Be2Zn2Se3S in Pmn21 by r²SCAN -> smallest principal value of the conduction-band effective mass tensor 0.29 m_e, heaviest principal electron mass 0.82 m_e, splitting between the lowest and next conduction bands at the conduction band minimum 0.38 eV, minimum CB to CB+1 separation ΔE_min around the CBM 0.22 eV, energy separation between the CBM and the opposite-spin conduction band edge 0.00 eV, m_h* along the lightest direction 0.28 m_e
magnesium cadmium nitride Mg45Cd3N32 in R3 by r²SCAN -> smallest principal value of the conduction-band effective mass tensor 0.21 m_e, heaviest principal electron mass 0.22 m_e, splitting between the lowest and next conduction bands at the conduction band minimum 1.29 eV, minimum CB to CB+1 separation ΔE_min around the CBM 1.22 eV, energy separation between the CBM and the opposite-spin conduction band edge 0.00 eV, m_h* along the lightest direction 6.45 m_e
silver bismuth ruthenium fluoride Ag20Bi3RuF32 in I-4 by r²SCAN (remark: or more) -> smallest principal value of the conduction-band effective mass tensor 50.00 m_e, heaviest principal electron mass 50 m_e, highest hole effective mass in any crystal direction 50 m_e
Ag31Pb2Cu16O4(PO4)15 in P1 by r²SCAN -> smallest principal value of the conduction-band effective mass tensor 2.56 m_e, splitting between the lowest and next conduction bands at the conduction band minimum 0.11 eV, minimum CB to CB+1 separation ΔE_min around the CBM 0.08 eV, energy separation between the CBM and the opposite-spin conduction band edge 0.00 eV, m_h* along the lightest direction 4.59 m_e, energy separation to the next band at the valence band maximum 0.11 eV